First-principles data

Crystal, Case, Theory, Remark, Result
"P in place of Si at the interface of SiO2 on Si(110), graded model", 0.8×10¹⁴ per cm², r2SCAN, a nearly equal site gives another shift; an idealized interface; this method failed its lab check, E_seg (from bulk Si) -0.03 eV
O as an interstitial at the interface of PtSi(001) on Si(001), 0.84×10¹⁴ per cm², HSE06, another sort of site lies lower; an idealized interface; the same calculation in r2SCAN failed its lab check, E_seg (from bulk Si) -1.11 eV; dopant energy at the interface relative to that in bulk PtSi -2.87 eV; ΔE for impurity transfer (bulk Si → bulk PtSi) 1.76 eV; dopant-induced shift of the electron Schottky barrier 0.05 eV
tellurium replacing germanium or silicon at the interface of NiSi₀.₅Ge₀.₅(010) on Si₀.₅Ge₀.₅(001), 1.62 x 10^14 cm^-2, r2SCAN, a nearly equal site gives another shift; a lone dopant may differ; an idealized interface; this method failed its lab check, dopant energy at the interface relative to that in bulk NiSi₀.₅Ge₀.₅ -0.69 eV; partition energy E_part (in NiSi₀.₅Ge₀.₅ − in Si₀.₅Ge₀.₅) -0.52 eV; dopant-induced shift of the electron Schottky barrier -0.30 eV
interstitial F at the In₀.₅Ga₀.₅P/GaAs(001) interface, 0.78 x 10^14 cm^-2, r2SCAN, -, dopant energy at the interface relative to that in bulk GaAs -0.27 eV; dopant energy at the interface relative to that in bulk In₀.₅Ga₀.₅P -0.19 eV
Hf substituting for Ga at the Au(001)/β-Ga₂O₃(100) interface, 2.83 x 10^14 cm^-2, HSE06, a lone dopant may differ; an idealized interface; the same calculation in r2SCAN failed its lab check on Si and Ge, segregation energy relative to bulk β-Ga₂O₃ -1.35 eV; dopant-induced shift of the electron Schottky barrier -0.34 eV
Si substituting for Ga at the Pd(001)/GaAs(001) interface, 0.78 x 10^14 cm^-2, r2SCAN, the reference site may not be converged; an idealized interface; this method failed its lab check on Si and Ge, dopant energy at the interface relative to that in bulk GaAs -1.53 eV
"C49-TiSi₂(131)/Si(111):Pd_Ti, interface site", 0.65 x 10^14 cm^-2, r2SCAN, another sort of site lies lower; a nearly equal site gives another shift; an idealized interface; this method failed its lab check, segregation energy from bulk C49-TiSi₂ -2.03 eV; dopant-induced shift of the electron Schottky barrier -0.05 eV
"NiSi₂(111) contact to Si(111) in the type-B epitaxial orientation, with carbon substituted for silicon at the interface", 1.95 x 10^14 cm^-2, r2SCAN, another sort of site lies lower; a lone dopant may differ; an idealized interface; this method failed its lab check, E_seg (from bulk Si) 0.02 eV; dopant energy at the interface relative to that in bulk NiSi₂ -2.16 eV; ΔE for impurity transfer (bulk Si → bulk NiSi₂) 2.18 eV; dopant-induced shift of the electron Schottky barrier -0.01 eV
Mg incorporated on Ge or Si sites at the boundary between the Ge layer and the underlying Si(001), 1.69 x 10^14 cm^-2, HSE06, -, E_seg (from bulk Si) -0.99 eV; E_seg (from bulk Ge) 0.07 eV; partitioning energy (bulk Ge minus bulk Si) -1.07 eV
"Mo-for-Pt substitution at the PtSi/Si interface, PtSi(001) ∥ Si(001)", 0.84 x 10^14 cm^-2, HSE06, an idealized interface; the same calculation in r2SCAN failed its lab check, dopant energy at the interface relative to that in bulk PtSi 0.29 eV; dopant-induced shift of the electron Schottky barrier -0.14 eV
interfacial Al occupying an Ge-or-Si site in the C49-TiSi₂(010)/Si₀.₅Ge₀.₅(001) contact, 0.81 x 10^14 cm^-2, r2SCAN, a nearly equal site gives another shift; an idealized interface; this method failed its lab check, dopant energy at the interface relative to that in bulk Si₀.₅Ge₀.₅ -0.82 eV; segregation energy from bulk C49-TiSi₂ -0.26 eV
"substitutional Fe on the Al, Ga or In site at the In₀.₅Al₀.₅P/In₀.₅Ga₀.₅P(001) heterointerface", 1.55 x 10^14 cm^-2, HSE06, -, dopant energy at the interface relative to that in bulk In₀.₅Ga₀.₅P 0.00 eV; dopant energy at the interface relative to that in bulk In₀.₅Al₀.₅P -0.05 eV; partition energy E_part (in In₀.₅Al₀.₅P − in In₀.₅Ga₀.₅P) 0.06 eV; change in the band discontinuities ΔEv and ΔEc (In₀.₅Al₀.₅P minus In₀.₅Ga₀.₅P) 0.00 eV
CoSi₂(001)/Si(001) interface with 1/2 ML of Co and N substituted for Si, 0.84 x 10^14 cm^-2, r2SCAN, another sort of site lies lower; the contact is strongly strained; an idealized interface; this method failed its lab check, E_seg (from bulk Si) -0.92 eV; dopant energy at the interface relative to that in bulk CoSi₂ -2.66 eV
C54-TiSi₂(111) on Si(001) with an fluorine interstitial at the interface, 1.12 x 10^14 cm^-2, HSE06, another sort of site lies lower; an idealized interface; the same calculation in r2SCAN failed its lab check, "E_seg (from bulk Si) -2.02 eV; E_interface − E_bulk(C54-TiSi₂) of the dopant -3.46 eV; ΔE(Si → C54-TiSi₂) for the dopant, bulk to bulk 1.44 eV; dopant-induced shift of the electron Schottky barrier 0.03 eV"
Ge substituting for Ga at the Pt(001)/GaAs(001) interface, 1.56 x 10^14 cm^-2, r2SCAN, the reference site may not be converged; an idealized interface; this method failed its lab check on Si and Ge, dopant energy at the interface relative to that in bulk GaAs -1.22 eV
Se in place of Ge or Si at the interface of Si0.5Ge0.5 on Ge(001), 1.55×10¹⁴ per cm², r2SCAN, the alloy is an ordered stand-in, E_seg (from bulk Ge) -0.19 eV; dopant energy at the interface relative to that in bulk Si₀.₅Ge₀.₅ 0.04 eV; ΔE for impurity transfer (bulk Ge → bulk Si₀.₅Ge₀.₅) -0.23 eV